DFT results

Q: What does SevenNet-0 (machine-learned potential) give for cubic intermetallic MgTiIrZn (F4̄3m)?
A: The V/N is 15.6 Å3/atom.

Task: estimate the HSE06 hybrid DFT result for rhombohedral magnesium cadmium sulfide (MgCd₄S₅) (R3m) (under biaxial strain of -3.6% in the (112̄0) plane).
Answer: (112̄0) out-of-plane strain 3.683 %

Task: estimate the DFT (PBEsol) result for tetragonal Bi₂VSbO₈ (I4̄) (pressurized to 5 GPa).
Answer: V/N 12.6 Å3/atom

Q: What does HSE06 hybrid DFT give for Ca2MgN2 (C2/m) (+1% biaxial strain in the (001) plane, other dimensions held)?
A: The ⟨d_NN⟩ is 2.171 Å, the smallest first-neighbour distance of calcium is 2.338 Å and the first-shell Ca bond distance (max.) is 3.074 Å.

Task: estimate the vdW-DF-cx result for GaAl2P2Sb (I-4m2) (at 1 GPa).
Answer: theoretical band-gap energy 0.98 eV

Q: What does vdW-DF3-opt2 give for tetragonal intermetallic PtAu₄ (I4/m)?
A: The V/N is 17.0 Å3/atom.

Task: estimate the r2SCAN meta-GGA result for monoclinic Zn₂Si₂As₃P (C2).
Answer: highest zone-center phonon frequency of the computed cell 455.5 cm-1 and enthalpy of mixing ΔH_mix from the I4̄2d end members ZnSiP₂ and ZnSiAs₂ 3.665 meV per atom

Q: What does DFT (PBEsol) give for orthorhombic intermetallic RuPt (Pmmn)?
A: The λ is 0.408 and the electron mean free path at 300 K is 7.325 nm.

Task: estimate the DFT-LDA result for monoclinic GeSiCSn (Cc) (pressurized to 10 GPa).
Answer: lowest optical-branch frequency at the BZ center (negative for an imaginary mode) 97.72 cm-1

Task: estimate the TASK result for MgCd2ZnS4 (P-42m).
Answer: theoretical band-gap energy 3.44 eV

Task: estimate the MACE-MPA-0 (machine-learned potential) result for C40 CrSi2 (P6222) (+1.5% uniaxial strain along [11-20]).
Answer: strain energy per atom 2.580 meV per atom and tension-positive uniaxial stress 4.597 GPa

Task: estimate the optB88-vdW result for rhombohedral intermetallic LaNi₂Sn (R3̄m).
Answer: V/N 20.2 Å3/atom

Task: estimate the rVV10 result for trigonal Zr₂S₃Te (P3m1).
Answer: formation enthalpy -1.48 eV/atom

Q: What does AK13 give for cubic tantalum iridium silicide (TaIrSi) (F4̄3m)?
A: The m_e* is 0.27 m₀.

Q: What does DFT (PBEsol) give for tetragonal SbVO₄ (I4₁/amd)?
A: The theoretical band-gap energy is 1.49 eV.

Q: What does r2SCAN meta-GGA give for Al2CS (P-4m2) (at 3 GPa)?
A: The V/N is 14.8 Å3/atom.

Task: estimate the HSE06 hybrid DFT result for trigonal vanadium molybdenum nitride (VMoN₂) (P312).
Answer: theoretical band-gap energy 0.00 eV

Q: What does DFT (PBEsol) give for trigonal SnGe₅Si₂ (P3m1) (remark: metallic, and in good metals electrons carry most of the heat; the lattice part leaves out scattering by electrons, so may be too high)?
A: The lowest optical-branch frequency at the BZ center (negative for an imaginary mode) is 41.10 cm-1, the Tr(κ_L)/3 at 300 K is 20.45 W/(m·K), the lattice thermal conductivity perpendicular to the c axis at 300 K is 24.41 W/(m·K), the phonon thermal conductivity along the c-axis at 300 K is 12.52 W/(m·K) and the Tr(κ_L)/3 at 300 K with zero isotopic mass variance is 22.32 W/(m·K).

Task: estimate the PBEsol+DMFT result for tetragonal CdCuOS (P4/nmm).
Answer: long-time d-shell moment in the paramagnet (maximum over sites) 0.723 μ_B and maximum instantaneous local moment of a d shell 0.881 μ_B

Q: What does r2SCAN-L give for tetragonal intermetallic Sr₂ScLaIr (P4/mmm)?
A: The V/N is 38.2 Å3/atom.

Task: estimate the r2SCAN-L result for trigonal cesium sodium tantalum oxide (Cs₂NaTa₃O₉) (P3̄m1).
Answer: m_e* 0.43 m₀

Q: What does DFT (PBEsol) give for monoclinic niobium vanadium molybdenum oxide (NbVMoO₈) (Cm)?
A: The V/N is 13.4 Å3/atom.

Task: estimate the BLYP result for hexagonal niobium titanium silicide (NbTiSi) (P6̄2m).
Answer: electronic DOS in a window of about ±0.2 eV centered on the Fermi energy 0.897 states/eV per atom

Task: estimate the HSE06 hybrid DFT result for tetragonal indium aluminum antimonide (InAlSb₂) (P4̄m2).
Answer: theoretical smallest valence-to-conduction band gap at the same k-point 1.194 eV